- VZr2C3 (Immm, no. 71): DFT-HSE06 calculated bandgap energy 0.00 eV